## monoclinic Y3Si2S8Br (space group #15)
r²SCAN results
minimum silicon–sulfur bond distance d_min: 2.11 Å
minimum yttrium–bromine bond distance d_min: 2.78 Å
minimum yttrium–sulfur bond distance d_min: 2.84 Å

## monoclinic platinum rhodium telluride (Pt3RhTe8) (space group #12)
r2SCAN+rVV10 results
modulus of rigidity: 35.9 GPa
E: 88.6 GPa
Poisson's ratio ν: 0.23
crystal density: 9.54 g/cm^3
bulk modulus under hydrostatic loading: 45.2 GPa
AU: 2.2